DFT results

Within PET-OMat-S (machine-learned potential), Se substituting for P (next to 2 Al and 2 B) in GaAl3B2P6 (C2) (1 in 18) is found to have a substitution energy of 0.40 eV.

P_N (3-fold site) in hexagonal barium hafnium nitride (BaHf3N4) (P63/mmc, hexagonal) (1 in 24) was studied in PET-OMat-S (machine-learned potential), where its substitution energy equals 2.22 eV.

Te substituting for Hf in cubic Hf3N4 (I-43d) (1 in 24) was studied in PBEsol, where its substitution energy equals 7.89 eV.

Within GAM, Ga substituting for Al (next to 2 P and 2 Sb) in Al3PAsSb (C2221) (1 in 12) is found to have a substitution energy of -0.90 eV.

Sn_In (next to 1 As and 3 Sb) in triclinic In2Al4AsSb5 (P1, triclinic) (1 in 4) was studied in GAM (remark: doubtful: it includes the strain energy of another functional's geometry), where its substitution energy equals 0.50 eV.

Ge_Sn in orthorhombic calcium tin oxide (Ca2SnO4) (Pbam, orthorhombic) (1 in 8) was studied in HSE06 (remark: doubtful: it includes the strain energy of another functional's geometry), where its substitution energy equals 0.32 eV.

Within HSE06, Cl substituting for S in Ti5S4 (I4/m) (1 in 12) is found to have a substitution energy of 1.34 eV.

Si_Sb (site 3 of 4) in monoclinic ordered In0.6Al0.4As0.2Sb0.8 (C2, monoclinic) (1 in 12) was studied in HSE06, where its substitution energy equals 1.58 eV.

Within HSE06, N_O in rhombohedral lithium uranium oxide (Li6UO6) (R-3m, rhombohedral) (1 in 24) (remark: doubtful: it includes the strain energy of another functional's geometry) is found to have a substitution energy of 5.72 eV.

Within PBEsol, Hg substituting for Au (site 2 of 2) in SrAuAs (P-6m2) (1 in 12) is found to have a substitution energy of 0.84 eV.

Within PBEsol, Cd_Ca in tetragonal intermetallic Sr2CaCu2 (P4/mbm, tetragonal) (1 in 6) is found to have a substitution energy of -0.26 eV.

Within HSE06, Co_Cu (5-fold site) in tetragonal intermetallic La2PdCu3Zn4 (P-4m2, tetragonal) (1 in 12) is found to have a substitution energy of 1.34 eV.